Computed values

[r2SCAN molecular dynamics] bare Pt(111), one impact of a neutral 14.3 eV Xe atom, incident at 45° from the normal, on a line that passes 1.34 Å from Pt at the top and 1.03 Å from Pt at the top, slab at 0 K, depths below the host's highest atom, negative above it (remark: one trajectory, not a mean): slab kinetic energy at 296.4 fs = 2.19 eV